LDA run on MgSnSe₂ (P4/nmm) (remark: doubtful: it includes the strain energy of another functional's geometry) finished: formation energy = -0.85 eV per atom
PET-OMat-S (machine-learned potential) run on Cd4La3GdPd8 (R-3m) finished: formation energy = -0.68 eV per atom
PBEsol run on Cs₂YScSe₄ (P3̄m1) finished: formation energy = -1.67 eV per atom
HSE06 run on CaBi2NbO6 (R3) (remark: doubtful: it includes the strain energy of another functional's geometry) finished: formation energy = -1.98 eV per atom